crystal & space group & system & functional & cubic forces at classical thermal displacements percent of harmonic & four phonon percent of heat carrying phonons scattering & tunnelling percent of conductivity \\
\hline
CoSc2O4 & Fd-3m & at 300 K & r²SCAN+U & 16 & 4 & 3 \\
monoclinic Au2InTe3 & No. 9 & T = 300 K & r²SCAN+rVV10 & 26 & 35 & 9 \\
Zr3O3N2 & Cm & at 600 K & r2SCAN meta-GGA & 18 & 10 & 12 \\
triclinic SrCaCo(PO4)2 & No. 2 & T = 600 K & r²SCAN+U & 19 & 19 & 45 \\
Ba2P2TeO9 & P-1 & at 600 K & r2SCAN meta-GGA & 19 & 34 & 46 \\
monoclinic RhAs2 & No. 14 & T = 300 K & r2SCAN meta-GGA & 13 & 5 & 0.00 \\
cubic Co3MnTe4 & No. 215 & T = 300 K & r2SCAN meta-GGA & 22 & 15 & 1 \\
cubic AgCr2S4 & No. 227 & T = 300 K & r2SCAN meta-GGA & 20 & 8 & 4 \\
rhombohedral MgSc2SnO6 & No. 146 & T = 600 K & r2SCAN meta-GGA & 21 & 6 & 11 \\
SrW2O6 & C2/m & at 300 K & r²SCAN+U & 15 & 6 & 5 \\
monoclinic AlVO4 & No. 12 & T = 600 K & r2SCAN meta-GGA & 18 & 11 & 14 \\
orthorhombic Mg3CoO4 & No. 65 & T = 300 K & r²SCAN+U & 13 & 7 & 2 \\
tetragonal Hg2CdZnS4 & No. 121 & T = 300 K & r2SCAN meta-GGA & 25 & 39 & 11 \\
rhombohedral Ba3SrBiO6 & No. 148 & T = 300 K & r2SCAN meta-GGA & 17 & 20 & 40 \\
MoO3 & Pna21 & at 600 K & r2SCAN meta-GGA & 19 & 19 & 27 \\
monoclinic Cs2Y2PaSe6 & No. 12 & T = 600 K & r²SCAN+rVV10 & 29 & 13 & 17 \\
orthorhombic GaAlO3 & No. 33 & T = 600 K & r2SCAN meta-GGA & 18 & 15 & 41 \\
trigonal YHfSbO6 & No. 163 & T = 600 K & r2SCAN meta-GGA & 20 & 6 & 11 \\
monoclinic YCu2ScTe4 & No. 10 & T = 300 K & r²SCAN+rVV10 & 22 & 17 & 10 \\
L12 FePd3 & No. 221 & T = 600 K & r2SCAN meta-GGA & 26 & 15 & 12 \\
cubic CaPo & No. 225 & T = 300 K & r²SCAN+rVV10 & 20 & 22 & 0.00 \\
orthorhombic HoIrGe2 & No. 71 & T = 600 K & r2SCAN meta-GGA & 25 & 15 & 7 \\
orthorhombic Sr4MgSi2N6 & No. 70 & T = 600 K & r2SCAN meta-GGA & 20 & 17 & 22 \\
Cu2MgSiTeSe3 & Cm & at 300 K & r2SCAN meta-GGA & 21 & 14 & 2 \\